{"compound": "exit-channel complex of the protolysis Rh(CH3O)F5(g) + CH3OH(g) → Rh(CH3O)2F4(g) + HF(g)", "system": "doublet state", "method": "ωB97X-D3(BJ)", "remark": "spin-contaminated", "H–F separation for the bond created by the reaction [angstrom]": 0.95, "MBO(H–F) for the bond formed during the reaction": 0.89}
{"compound": "the reactant complex of the gas-phase protolysis W(NH2)2F4 + NH3 → W(NH2)3F3 + HF", "system": "singlet", "method": "ωB97X-D3(BJ)", "H–F separation for the bond created by the reaction [angstrom]": 2.21, "MBO(H–F) for the bond formed during the reaction": 0.00}
{"compound": "reactant-side complex (gas-phase protolysis, Zr(NH2)2F2 + NH3 → Zr(NH2)3F + HF)", "system": "spin-zero state", "method": "ωB97X-D3(BJ)", "H–F separation for the bond created by the reaction [angstrom]": 2.91, "MBO(H–F) for the bond formed during the reaction": 0.00}
{"compound": "gas-phase TS for protolytic formation of WO(CH3O)2F2 from WO(CH3O)F3 and CH3OH with release of HF", "system": "on the singlet surface", "method": "ωB97X-D3(BJ)", "H···F separation in the nascent bond [angstrom]": 1.16, "Mayer bond order (MBO) of the H–F bond being formed": 0.49}
{"compound": "gas-phase TS for protolytic formation of NbBrF4 from NbF5 and HBr with release of HF", "system": "on the singlet surface", "method": "ωB97X-D3(BJ)", "H···F separation in the nascent bond [angstrom]": 1.23, "Mayer bond order (MBO) of the H–F bond being formed": 0.35}